Compound, Symmetry, Case, Functional, Remark, Result
F occupying the oxygen site in underdense a-InGaZnO₄ (ρ = 4.75 g cm⁻³), -, "on O site, pre-defect bond distances to Ga/In/In = 1.81/2.05/2.21 Å, EC − EF = 0, w.r.t. ½F₂ and ½O₂", HSE06 hybrid DFT, a learned potential made the glass; not checked against measurements; one site in one model; may include the glass's own relaxation, E_f (q = +1) -0.23 eV; E_f (q = -1) 0.32 eV
amorphous In-Ga-Zn-O (In:Ga:Zn = 3:1:1), -, "O atom (neighbours In at 2.12 Å (which has 4 O), In at 2.21 Å (6 O), In at 2.26 Å (5 O), In at 2.27 Å (6 O); 2.7 Å from the defect) at an O vacancy holding one H (charge 0; as H on metal; the missing O was bonded to 3 In; nearest metals In at 2.0 Å, In at 2.1 Å, In at 2.1 Å, Ga at 3.5 Å and In at 3.8 Å)", r2SCAN meta-GGA, not checked against measurements; a learned potential made the glass; it may ionize in a larger cell; this form is never the stable one in HSE06, isotropic hyperfine interaction constant of the ¹⁷O nucleus -59.9 MHz; ¹⁷O hyperfine principal value (smallest in magnitude) -50.1 MHz; ¹⁷O hyperfine coupling Ayy (intermediate-magnitude principal value) -50.4 MHz; ¹⁷O hyperfine coupling Azz (largest-magnitude principal value) -79.1 MHz
β-Si3N4, P63/m, Mn on Si's site, DD-RSH-CAM, less sure for a partly filled d or f shell; this method missed its lab check, ε(0/+) − Ev 0.73 eV; Ec − ε(0/+) 6.15 eV; ε(-/0) − Ev 1.33 eV; Ec − ε(-/0) 5.55 eV; ε(2-/-) − Ev 3.03 eV; Ec − ε(2-/-) 3.86 eV
"one H2O molecule on free-standing monolayer 1H-WSe2 with two Se vacancies, one in each face and as close as they can be", -, -, HSE06-D3(BJ) on r2SCAN+rVV10 geometries, "r2SCAN+rVV10 missed its lab check on the few such cases measured; one such state, which may not be the lowest", energy relative to the free gas (dissociated and chemisorbed) -2.25 eV
GeSi₃, #115, "Au interstitial, alloy with ordered site occupancies", HSE06 hybrid DFT, "a lower state may be missing; spin-orbit coupling matters here, and is left out; a less sure level; may be too deep; less sure for a partly filled d or f shell; a charge may not be stable; this method missed its lab check", ε(0/+) − Ev 0.76 eV; Ec − ε(0/+) 0.16 eV; ε(-/0) − Ev 0.83 eV; Ec − ε(-/0) 0.10 eV
dissociation of adsorbed CHCHCHO into adsorbed CHCHCO and H on Cu(111), -, -, optB88-vdW//rev-vdW-DF2, not checked against measurements, reaction energy with each species adsorbed separately 0.56 eV
free-standing (011) slab of polar orthorhombic (Pca21) HfO₂ with 7 cation layers, -, "polar along c, both faces bare", r2SCAN+rVV10, not checked against measurements; it may have no barrier to the lower form; only metastable; the k-mesh can miss a band edge, surface ionization energy at the positive end of the polarization 4.23 eV; IE of the P⁻ face 6.30 eV; electron affinity E_vac − EC on the side with positive bound polarization charge 1.73 eV; electron affinity E_vac − EC on the side with negative bound polarization charge 3.80 eV; calculated energy band gap (counting any surface states) 2.50 eV
Si(001)-(2×1)-H surface with the in-plane lattice strained +3.0% from its unstrained value, -, "reaction Ge (second layer) + Si (top layer) → Ge (top layer) + Si (second layer) (direct exchange between the top two layers; the two bonded atoms swap places directly, with no adatom or vacancy to help), surface supercell of 2.51 nm²", HSE06-D3(BJ)//r2SCAN+rVV10, not checked against measurements, reaction energy 0.12 eV